First-principles data

Within r²SCAN, Pd8Al2Se (space group P4/mmm) is found to have a C11 of 221 GPa, a C12 of 131 GPa, a C13 of 139 GPa, a C33 of 212 GPa, a C44 of 76.7 GPa and a C66 of 75.6 GPa.